4H-SiC covered by Ta₀.₅Tb₀.₅O₁.₇₁N₀.₁₉ by DFT (r2SCAN) (remark: a learned potential made the glass) -> mass density of the insulator 7.84 g cm⁻³, optical permittivity of the dielectric 4.12
amorphous Sr2Ta2O7 on GaN by DFT (r2SCAN) (remark: a learned potential made the glass) -> mass density of the insulator 5.97 g cm⁻³, optical permittivity of the dielectric 3.29
GaN covered by HfMgO₃ by DFT (r2SCAN) (remark: a learned potential made the glass) -> mass density of the insulator 6.86 g cm⁻³, optical permittivity of the dielectric 3.62
4H-SiC covered by SrO by DFT (r2SCAN) (remark: a learned potential made the glass) -> mass density of the insulator 4.12 g cm⁻³, optical permittivity of the dielectric 3.25
GaN covered by LaO₁.₀₉N₀.₂₇ by DFT (r2SCAN) (remark: a learned potential made the glass) -> mass density of the insulator 5.85 g cm⁻³, optical permittivity of the dielectric 4.74
GaN covered by TiO₂ by DFT (r2SCAN) (remark: a learned potential made the glass) -> mass density of the insulator 3.38 g cm⁻³, optical permittivity of the dielectric 4.89
amorphous Ta0.7La0.3O2.2 on GaN by DFT (r2SCAN) (remark: a learned potential made the glass) -> mass density of the insulator 7.26 g cm⁻³, optical permittivity of the dielectric 4.11
4H-SiC covered by Si₂Y₂O₇ by DFT (r2SCAN) (remark: a learned potential made the glass) -> mass density of the insulator 3.71 g cm⁻³, optical permittivity of the dielectric 2.92
GaN covered by Al₀.₇Sr₀.₃O₁.₃₅ by DFT (r2SCAN) (remark: a learned potential made the glass) -> mass density of the insulator 3.34 g cm⁻³, optical permittivity of the dielectric 2.69
amorphous Hf0.9Al0.1O1.95 on GaN by DFT (r2SCAN) (remark: a learned potential made the glass) -> mass density of the insulator 8.42 g cm⁻³, optical permittivity of the dielectric 4.00
GaN covered by Al₀.₅Sr₀.₅O₀.₇₆N₀.₃₃ by DFT (r2SCAN) (remark: a learned potential made the glass) -> mass density of the insulator 3.75 g cm⁻³, optical permittivity of the dielectric 3.38
amorphous Si0.6La0.4O1.1N0.47 on 4H-SiC by DFT (r2SCAN) (remark: a learned potential made the glass) -> mass density of the insulator 4.36 g cm⁻³, optical permittivity of the dielectric 3.59
4H-SiC covered by Ta₂O₅ by DFT (r2SCAN) (remark: a learned potential made the glass) -> mass density of the insulator 6.86 g cm⁻³, optical permittivity of the dielectric 3.91
4H-SiC covered by Ba₀.₇Al₀.₃O₁.₁₅ by DFT (r2SCAN) (remark: a learned potential made the glass) -> mass density of the insulator 4.71 g cm⁻³, optical permittivity of the dielectric 3.22
4H-SiC covered by La₀.₆P₀.₄O₁.₁₆N₀.₅ by DFT (r2SCAN) (remark: a learned potential made the glass) -> mass density of the insulator 4.95 g cm⁻³, optical permittivity of the dielectric 3.90
GaN covered by ZrₓSi₁₋ₓO₂ (x = 0.6) by DFT (r2SCAN) (remark: a learned potential made the glass) -> mass density of the insulator 3.83 g cm⁻³, optical permittivity of the dielectric 3.32